Computed values

Crystal & Symmetry & System & Method & Remark & Result \\
\hline
Hf$_{3}$Nb$_{3}$TiC$_{7}$ & #8 & neutral Nb-on-Hf antisite (site 3 of 3), cell size N$_{atoms}$ = 42 & HSE06 & - & D(E) averaged from about 0.4 eV below to about 0.4 eV above E$_{F}$ 0.211 states/eV per atom \\
SnGe7C2 & I-4m2 & - & r2SCAN & - & D(E) averaged from about 0.4 eV below to about 0.4 eV above E$_{F}$ 0.210 states/eV per atom \\
Hf$_{3}$ZrC$_{2}$N$_{2}$ & #12 & neutral Hf vacancy (next to 3 C and 3 N), cell size N$_{atoms}$ = 32 & BLYP & - & D(E) averaged from about 0.4 eV below to about 0.4 eV above E$_{F}$ 0.185 states/eV per atom \\
MnCo2Si & P4/mmm & Al substituting for Si, 1 in 8 & r2SCAN & - & D(E) averaged from about 0.4 eV below to about 0.4 eV above E$_{F}$ 0.330 states/eV per atom; spin polarisation of the electronic states near the Fermi level 84.12 %; total spin magnetic moment of the cell 39 Bohr magnetons; maximum local spin moment 3.160 Bohr magnetons \\
ordered W$_{0.5}$Mo$_{0.5}$Si & #99 & Mo-site Hf, substituted fraction x = 1/8 & HSE06 & - & D(E) averaged from about 0.4 eV below to about 0.4 eV above E$_{F}$ 0.266 states/eV per atom \\
ordered Zr$_{0.125}$Ti$_{0.875}$N & #65 & N-site S (site 1 of 3), substituted fraction x = 1/16 & HISS & - & D(E) averaged from about 0.4 eV below to about 0.4 eV above E$_{F}$ 0.309 states/eV per atom \\
La$_{2}$Fe$_{2}$GeSi & #99 & Si-site Al, substituted fraction x = 1/4 & r2SCAN+SOC & - & D(E) averaged from about 0.4 eV below to about 0.4 eV above E$_{F}$ 0.852 states/eV per atom \\
AuAl & #62 & Al-site Tl, doped with 12.5% thallium & PBEsol & - & D(E) averaged from about 0.4 eV below to about 0.4 eV above E$_{F}$ 0.233 states/eV per atom \\
Nb$_{4}$AlB & #124 & - & vdW-DF2 & - & D(E) averaged from about 0.4 eV below to about 0.4 eV above E$_{F}$ 0.591 states/eV per atom \\
Pd$_{4}$CuAl$_{3}$ & #123 & - & OFR2 & - & D(E) averaged from about 0.4 eV below to about 0.4 eV above E$_{F}$ 0.325 states/eV per atom \\
MoW$_{2}$Pt$_{12}$ & #87 & - & r2SCAN & - & D(E) averaged from about 0.4 eV below to about 0.4 eV above E$_{F}$ 0.808 states/eV per atom; excess enthalpy over a mechanical mixture of I4/m MoPt$_{4}$ and I4/m WPt$_{4}$ -0.231 meV per atom \\
Ti3FePd12 & P-6m2 & - & optPBE-vdW & - & D(E) averaged from about 0.4 eV below to about 0.4 eV above E$_{F}$ 0.590 states/eV per atom; spin polarisation of the electronic states near the Fermi level -22.89 %; maximum local spin moment 3.332 Bohr magnetons \\
Hf3TiW4As8 & Cm & - & PBEsol & - & D(E) averaged from about 0.4 eV below to about 0.4 eV above E$_{F}$ 0.402 states/eV per atom; excess enthalpy over a mechanical mixture of Pmc21 TiWAs$_{2}$ and Pmc21 HfWAs$_{2}$ 6.318 meV per atom \\
D0c Pt$_{3}$Al & - & Al-site Cr, substituted fraction x = 1/8 & HSE06 & - & D(E) averaged from about 0.4 eV below to about 0.4 eV above E$_{F}$ 0.443 states/eV per atom; spin polarisation of the electronic states near the Fermi level 4.24 %; maximum local spin moment 3.140 Bohr magnetons \\
MnCoPtZn & F-43m & neutral Zn vacancy, 32-atom cell & r2SCAN & - & D(E) averaged from about 0.4 eV below to about 0.4 eV above E$_{F}$ 0.660 states/eV per atom; spin polarisation of the electronic states near the Fermi level -40.72 %; total spin magnetic moment of the cell 41.89 Bohr magnetons; maximum local spin moment 3.865 Bohr magnetons \\
Pt$_{2}$CuAl & #123 & Pt-site Rh, substituted fraction x = 1/16 & HSE06 & - & D(E) averaged from about 0.4 eV below to about 0.4 eV above E$_{F}$ 0.182 states/eV per atom \\
LaPt$_{2}$Ga & #62 & Pt-site Pd (5-fold site), substituted fraction x = 1/16 & LDA & - & D(E) averaged from about 0.4 eV below to about 0.4 eV above E$_{F}$ 0.519 states/eV per atom \\
Nb$_{3}$Cr$_{3}$C & #227 & Nb-site Mo, substituted fraction x = 1/12 & BEEF-vdW & - & D(E) averaged from about 0.4 eV below to about 0.4 eV above E$_{F}$ 0.894 states/eV per atom \\
Nb$_{2}$MoN$_{3}$ & #187 & - & HSE06 & - & D(E) averaged from about 0.4 eV below to about 0.4 eV above E$_{F}$ 0.310 states/eV per atom \\
Mo6PtAl & P-4m2 & neutral Al-on-Pt antisite, 32-atom cell & HSE06 & - & D(E) averaged from about 0.4 eV below to about 0.4 eV above E$_{F}$ 0.522 states/eV per atom \\
YCu$_{4}$P$_{2}$ & #136 & neutral Cu-on-Y antisite, cell size N$_{atoms}$ = 28 & N12 & - & D(E) averaged from about 0.4 eV below to about 0.4 eV above E$_{F}$ 0.231 states/eV per atom \\
2H-TaS2 & P63/mmc & Sb substituting for S, 1 in 16 & r2SCAN & doubtful: the cells may differ in a second way, such as a distortion that only some of them made, so their differences needn't come from the stated change & D(E) averaged from about 0.4 eV below to about 0.4 eV above E$_{F}$ 0.569 states/eV per atom \\
Nb$_{2}$VW & #123 & vanadium-site Zr, substituted fraction x = 1/8 & vdW-DF3-opt2 & not the ground state; doubtful & D(E) averaged from about 0.4 eV below to about 0.4 eV above E$_{F}$ 1.222 states/eV per atom \\
La3Pd6Zn2Al & P-3m1 & - & r2SCAN & - & D(E) averaged from about 0.4 eV below to about 0.4 eV above E$_{F}$ 0.486 states/eV per atom \\
TaWN & P4/nmm & - & M11-L & - & D(E) averaged from about 0.4 eV below to about 0.4 eV above E$_{F}$ 0.254 states/eV per atom \\
Hf$_{4}$Nb$_{2}$Al$_{3}$C$_{3}$ & #15 & neutral Al interstitial, cell size N$_{atoms}$ = 24 & optB88-vdW & - & D(E) averaged from about 0.4 eV below to about 0.4 eV above E$_{F}$ 0.352 states/eV per atom \\
PtCu5 & Cm & - & HSE03 & - & D(E) averaged from about 0.4 eV below to about 0.4 eV above E$_{F}$ 0.280 states/eV per atom \\
Nb4Ir3Rh & Pmmm & neutral Ir vacancy (next to 2 Ir, 8 Nb and 2 Rh), 32-atom cell & SOGGA & - & D(E) averaged from about 0.4 eV below to about 0.4 eV above E$_{F}$ 0.855 states/eV per atom \\
B2 ruthenium monoaluminide & #221 & - & r2SCAN & - & D(E) averaged from about 0.4 eV below to about 0.4 eV above E$_{F}$ 0.728 states/eV per atom \\
ZrFeCoIn & #216 & Zr-site Ta, doped with 12.5% tantalum & r2SCAN & doubtful: the average over energy may be far from the value at the Fermi level itself, and can even change the other way & D(E) averaged from about 0.4 eV below to about 0.4 eV above E$_{F}$ 0.623 states/eV per atom \\
Ti4MoNi & P4/mmm & - & r2SCAN & - & D(E) averaged from about 0.4 eV below to about 0.4 eV above E$_{F}$ 1.338 states/eV per atom \\
BaNiGe & #62 & Ge-site Sb, substituted fraction x = 1/8 & HSE06 & - & D(E) averaged from about 0.4 eV below to about 0.4 eV above E$_{F}$ 0.370 states/eV per atom \\